First-principles data

At the PBEsol level, the (010) surface of Pb5SSe2Te2 (C2/m) (4.4 Å film) shows a theoretical band gap of 1.31 eV.
According to PBEsol, the (10-10) surface of Sc2Ir3Ga (P-3m1) (7.6 Å film) has a theoretical band gap of 0.00 eV.
According to r2SCAN, the (0 1 0) surface of TlNi3O6 (C2/m) (8.4 Å thick) has a theoretical band gap of 0.35 eV.
According to PBEsol, Ni5S7O (Cm) has a theoretical band gap of 0.00 eV.
At the HSE06 level, Hf3Mn2Pd (P4/mmm) shows a theoretical band gap of 0.00 eV.
According to HISS, the (0 1 0) surface of ordered AgTe0.5SSe0.5 (Cmc21) (12.6 Å thick) has a theoretical band gap of 2.46 eV.
At the r2SCAN level, the (10-11) surface of Nb6Cu7 (R-3m) (12.6 Å thick) shows a theoretical band gap of 0.00 eV.
At the HSE06+D3 level, a sheet of InSbSe (Pm) (1 layer) shows a theoretical band gap of 2.04 eV.
At the HSE06 level, Ba2Ag2HfS5 (P-1) shows a theoretical band gap of 1.10 eV.
According to r2SCAN+SOC, the (10-10) surface of CaLa2Te3 (P-3m1) (15.5 Å thick) has a theoretical band gap of 0.00 eV.
At the r2SCAN+D3(BJ) level, ordered BaPt2As0.75P0.25 (C222) shows a theoretical band gap of 0.00 eV.
At the PBEsol level, the (010) surface of IrSbP (P21/c) (6.2 Å film) shows a theoretical band gap of 0.44 eV.
At the HSE03 level, the (11-20) surface of Pb4SSe2Te (R3m) (6.5 Å film) shows a theoretical band gap of 0.99 eV.
At the HSE12s level, an atomically thin sheet of Zr4SnSe10 (C2/m) (1 layer thick) shows a theoretical band gap of 1.03 eV.
At the rev-vdW-DF2 level, the (010) surface of CdHgSe2 (Cm) (6.5 Å film) shows a theoretical band gap of 1.07 eV.
According to optPBE-vdW, the (11-20) surface of Ca2BiS (R-3m) (6.0 Å thick) has a theoretical band gap of 0.00 eV.